Calculated properties

A surface Ga atom (bonded to 3 O, and to N of the adsorbate; 1.9 Å below the adsorbate-free surface's top heavy atom) beside reacted ZrCp(NMe2)3 (split into C9H17N2Zr (on O and Zn) and C2H6N (on Ga)) on clean amorphous InGaZnO$_{4}$ surface (coverage 0.86 per nm²) was studied in r2SCAN ΔSCF on r2SCAN+rVV10 geometries (remark: its lab check passed, but had no case like this; one small patch, and a learned potential made the glass; other products may be lower), where its Ga 2p3/2 binding energy shift relative to the substrate peak equals -0.22 eV, its initial-state contribution to the Ga 2p3/2 core-level shift relative to the substrate peak equals -0.25 eV and its core-hole screening contribution to the Ga 2p3/2 BE shift relative to the substrate signal equals 0.03 eV.